Formula & Symmetry & Case & Theory & Remark & Result \\
\hline
Mg$_{2}$La$_{8}$In & C2/m & (0 0 1) surface plane, d$_{slab}$ = 15.2 Å & r²SCAN+SOC & doubtful: it includes the strain energy of another functional's geometry & specific surface energy 0.92 J m-2 \\
In$_{4}$Ga$_{2}$PAs$_{5}$ & C2 & Pb$_{\mathrm{In}}$ (next to 3 As and 1 P), on 1 of 12 sublattice sites & SevenNet-0 (machine-learned potential) & - & substitution energy 0.77 eV \\
La$_{3}$Mn$_{2}$N$_{5}$ & Immm & - & HISS & not the ground state & calculated energy gap 0.00 eV \\
PtFeO$_{2}$ & R$\bar{3}$m & (11$\bar{2}$0) surface plane, d$_{slab}$ = 6.9 Å & r²SCAN & - & magnetic moment per atom 1.19 μ_B/atom \\
cubic cesium hexabromouranate(IV) & Fm$\bar{3}$m & (111)-oriented surface, thickness t = 19.1 Å & PBEsol+SOC & doubtful: differences from other cells or methods may come from unequal k-meshes, smearings or other settings & specific surface energy 0.07 J m-2 \\
Zr$_{2}$CoSi & Pmc2$_{1}$ & (0 1 0) surface plane, d$_{slab}$ = 5.3 Å & r²SCAN+rVV10 & - & near-Fermi-level density of states (DOS, window half-width ≈ 0.2 eV) 0.870 states/eV per atom \\
TaNbO$_{5}$ & Cm & - & MS2 & - & V/N 17.8 A^3/atom \\
Ta$_{2}$CrFe$_{3}$ & R$\bar{3}$m & - & LDA & - & near-Fermi-level density of states (DOS, window half-width ≈ 0.4 eV) 1.350 states/eV per atom; DOS spin polarization near E$_{F}$ -2.75 %; maximum site-projected spin moment 0.121 μB \\